DFT results

crystal, space group, method, remark, result, expt.
"2H-AlGaN2 (thickness 20 µm, doping 4e15 cm⁻³)", -, VASP (PBE), -, reverse breakdown voltage VBR 4170 V; peak breakdown field 2.91 MV/cm; log₁₀ tunnelling current density at breakdown -6.07 A/cm²; hole impact ionization threshold energy 4.01 eV, -
BaTa2O3(AsO4)2, R-3m, DD-r2SCANH with spin-orbit coupling, -, energy by which the lowest direct gap exceeds the band gap with the DD-r2SCANH functional 0.00 eV, -
gamma-CuI, F-43m, r2SCAN, -, calculated electronic band gap 1.67 eV, band gap = 2.95 eV (298 K)
Si_(1−x)Ge_x (x = 45%) doped with 10^20.22 cm⁻³ Ga and grown at 600 °C, -, our DFT code (r2SCAN), an upper limit, log10(compensating charge concentration [cm^-3]) 12, -